Au1 Ba2 Co1 N1 (space group P4/mmm) / SevenNet-0 (machine-learned potential) / average volume per atom: 25 A^3/atom
AgCoP (space group F-43m) / WC / net magnetization: 0.3 Bohr magnetons per atom
Ca1 Hf1 Na2 Te4 (space group P2/m) / r2SCAN meta-GGA / average volume per atom: 31 A^3/atom
KBiS2 (potassium bismuth sulfide) (space group P-3m1) / HSE06 hybrid DFT / formation enthalpy: -0.8 eV per atom
Ga1 La1 Pt2 Ti1 (space group I-4m2) / HISS / DOS near EF (about ±0.2 eV): 0.630 states/eV per atom
SrPbF6 (strontium hexafluoroplumbate) (space group Fm-3m) / HSE06 hybrid DFT / formation enthalpy: -2.8 eV per atom
LuAlO3 (LuAP) (space group Imma) / DFT (PBEsol) / computed lowest direct band-gap energy E_dir: 4.468 eV
Al4 S3 Si4 Te1 (space group Pm) / rVV10 / bulk elastic modulus: 38 GPa
Cl3 Cs2 Rb1 (space group P-3m1) / DFT-LDA / formation enthalpy: -2.3 eV per atom
In2 La1 (space group Imma) / revTPSS (remark: doubtful: it includes the strain energy of another functional's geometry) / formation enthalpy: -0.6 eV per atom
Mo2 O4 Sr1 (space group I41/amd) / WC / largest on-site spin moment: 1.771 Bohr magnetons
zinc-blende boron phosphide, under +4.5% shear between [110] and [001] / GFN1-xTB (tight binding) / E_strained − E_unstrained: 12.01 meV per atom / τ: 7.143 GPa
ordered Sc0.5Ga0.5N (space group R-3m) / r2SCAN meta-GGA / average volume per atom: 10 A^3/atom
S1 Se5 Zn6 (space group P3m1) / PET-OMat-S (machine-learned potential) / minimum optical phonon frequency ω_min at the Γ point (imaginary modes negative): 32.79 cm⁻¹ / mean phonon thermal conductivity κph at a temperature of 300 K: 10.61 W/m·K / κph(300 K) perpendicular to the c axis: 10.90 W/m·K / κL,c(300 K): 10.03 W/m·K / average κL at 300 K (isotopically pure): 10.99 W/m·K
As1 Ba4 F1 Se2 (space group P2/m) / HSE06 hybrid DFT / formation enthalpy: -2.2 eV per atom
Ca2Nb2O7 (calcium pyroniobate) (space group Cmc21) / DFT (PBEsol) (remark: without LO-TO splitting) / highest optical phonon frequency at Γ: 872 cm⁻¹